Computed values

ωB97X-D3(BJ) predicts that the product complex of the gas-phase protolysis TaF5 + HBr → TaBrF4 + HF (singlet) has a Ta-F internuclear distance for the bond broken in going from reactants to products of 2.34 Å, a Ta-F Mayer bond order (bond broken by the reaction) of 0.26, a H-Br internuclear distance for the bond broken in going from reactants to products of 2.43 Å, a H-Br Mayer bond order (bond broken by the reaction) of 0.06, a Ta-Br internuclear distance for the bond formed in going from reactants to products of 2.52 Å and a Mayer bond order of the Ta–Br bond formed in the reaction of 0.93.
ωB97X-D3(BJ) gives the first-order saddle point on the gas-phase protolysis pathway from TaF3I2 + HI to TaF2I3 + HF (singlet path) a breaking Ta–F bond length of 2.06 Å, a Mayer bond order for the Ta-F bond being cleaved of 0.59, a breaking H–I bond length of 1.79 Å, a Mayer bond order for the H-I bond being cleaved of 0.63, an incipient Ta–I bond distance of 2.94 Å and a MBO(Ta···I) for the bond being formed of 0.50.